DFT results

Mg3CdTe4 (P-43m), interstitial Ru, an ordered alloy by HSE06 → distance between Ru and its nearest neighbor Te in the +2 charge state 2.92 angstrom, distance between Ru and its nearest neighbor Mg in the 0 charge state 2.76 angstrom, distance between Ru and its nearest neighbor Te in the -1 charge state 2.69 angstrom